Calculated properties

crystal & case & functional & remark & result \\
\hline
(10-10) surface of β-Si$_3$N$_4$ bearing 4.5 NH$_2$ and 4.5 NH per square nanometer & band of the antisymmetric N-H stretch of NH2 bonded to Si (2 modes per cell) at the reacting site after the step N-H* + HfCl4 → N-HfCl3* + HCl, cell area 1.3 nm² & r2SCAN+rVV10 & such values missed their lab check in r2SCAN+rVV10; the product may have lower forms & harmonic vibrational frequency of the band's lowest mode 3607 cm⁻¹; max. harmonic freq. in the band 3611 cm⁻¹ \\
hydroxylated α-Al2O3(0001), with 15.3 bridging OH per nm² & band of the Al-O stretch of OH bonded to two Al and Ru (2 modes per cell) at the reacting site after the step Ru(dmbd)(CO)3 → Ru(dmbd)(CO)2* + CO (dmbd = 2,3-dimethylbutadiene), 1.4 nm² cell & r2SCAN+rVV10 & such values missed their lab check in r2SCAN+rVV10; the product may have lower forms & harmonic vibrational frequency of the band's lowest mode 582 cm⁻¹; max. harmonic freq. in the band 597 cm⁻¹ \\
SiO$_2$(101) (α-cristobalite, 4.9 single silanols/nm²) & band of the umbrella of CH3 bonded to Al (3 modes per cell) at the reacting site after the step O-SiMe3* + [AlMe2(OiPr)]2 → O-Al2Me3(OiPr)2* + SiMe4 (earlier: SiMe3(NMe2) binds at O-H and loses NMe2 as HNMe2), cell area 1.6 nm² & r2SCAN+rVV10 & such values missed their lab check in r2SCAN+rVV10; the product may have lower forms & harmonic vibrational frequency of the band's lowest mode 1187 cm⁻¹; max. harmonic freq. in the band 1219 cm⁻¹; harmonic vibrational wavenumber for light polarised along the surface normal 1208 cm⁻¹; infrared absorption wavenumber (harmonic approx., in-plane field) 1199 cm⁻¹ \\
pristine Ru(0001) & band of the wag of H bonded to Ru and Si (2 modes per cell) at the reacting site before the step SiH2Cl* → SiH2* + Cl* (earlier: SiH2Cl2 dissociates at its bond to Cl), cell area 1.0 nm² & r2SCAN+rVV10 & such values missed their lab check in r2SCAN+rVV10; two H had left the Si atom beforehand, which the equation doesn't show & harmonic vibrational frequency of the band's lowest mode 376 cm⁻¹; max. harmonic freq. in the band 404 cm⁻¹ \\
Si(110) slab with H atoms on the remaining surface sites & band of the bend of SiH bonded to three Si (2 modes per cell) beside the reacting site before the step SnH4(g) → SnH3* + H* (at two bonded surface atoms (bare Si and bare Si)), cell area 1.3 nm² & r2SCAN+rVV10 & - & harmonic vibrational frequency of the band's lowest mode 619 cm⁻¹; max. harmonic freq. in the band 632 cm⁻¹ \\
hydroxylated monoclinic HfO$_2$(-111) slab carrying 2.3 bridging and 2.3 terminal OH groups per square nanometer & band of the antisymmetric Si-Cl stretch of Cl bonded to Si (2 modes per cell) at the reacting site after the step O-H* + Si2Cl6 → O-Si(SiCl3)Cl2* + HCl (SiCl3 = trichlorosilyl), cell area 1.3 nm² & r2SCAN+rVV10 & such values missed their lab check in r2SCAN+rVV10; the product may have lower forms & harmonic vibrational frequency of the band's lowest mode 562 cm⁻¹; max. harmonic freq. in the band 575 cm⁻¹ \\
pristine Ir(111) & band of the bend of CH bonded to two C, Ir and Ru (the 3rd highest in wavenumber of 3 such; 2 modes per cell) at the reacting site after the step Ru(EtCp)2 → C14H17Ru* + H* (Ru(EtCp)2 dissociates at a C-H bond of an ethyl's CH3), cell area 1.0 nm² & r2SCAN+rVV10 & such values missed their lab check in r2SCAN+rVV10; the product may have lower forms & harmonic vibrational frequency of the band's lowest mode 487 cm⁻¹; max. harmonic freq. in the band 506 cm⁻¹ \\